Formula	Case	Method	Remark	Result
bare m-HfO2(-111) surface	surface Hf atom (bonded to 6 O, and to Cl of the adsorbate; 1.4 Å below the adsorbate-free surface's top heavy atom; one of 4 alike) beside intact adsorbed ZrCl4, adsorbed at a surface density of 0.76 × 10¹⁴ per cm²	PBEsol ΔSCF on r²SCAN+rVV10 geometries	its lab check passed, but had no case like this; partly dissociated, with a bond stretched by over 18%; its calibration, in a metal, may not carry over; less sure for a transition metal in a compound	Hf 4f7/2 core-level binding energy (CLBE, from the surface's pre-adsorption vacuum level, aligned to one measured peak) 21.25 eV
gas-phase reaction e + TaOCl → TaCl + O⁺ + 2e	-	B2GP-PLYP-D3(BJ)//ωB97X-D3(BJ)	not checked against measurements; a ground state's spin is unsure; lacks the spin-orbit correction; spin-contaminated	thermochemical threshold at 0 K 22.06 eV
reaction Al(Me-amd)* → Al* + Me-amd* on Al/Rh-terminated RhAl(110)	Me-amd: N,N'-dimethylacetamidinate	rev-vdW-DF2	this method missed its lab check; DFT didn't follow the whole path	activation energy (E_a) relative to the adsorbed reactant state 1.29 eV
antimony cluster containing 3 atoms on alpha-cristobalite SiO2(101), single silanol density 4.9 per nm²	lowest-energy isomer identified, without surface reaction	DFT-PBEsol	the same calculation in r2SCAN+rVV10 missed its lab check; the flat form isn't level	average adatom–adatom binding energy per atom of the cluster, isolated-adatom reference (positive = attractive) 2.07 eV; detachment energy of one atom to an isolated adatom 2.63 eV; per-atom atomization energy of the supported cluster, to free atoms and the bare surface 2.11 eV